Computed values

crystal	symmetry	method	electric field gradient V_zz at Ge [×10²¹ V/m²]	asymmetry parameter of the electric field gradient at Ge	Ge NQCC (absolute value) [MHz]	highest ν_NQR(Ge) [MHz]
Sc2Zn3Ge	Pmm2	DFT (r2SCAN)	7.04	0.28	33.4	5.53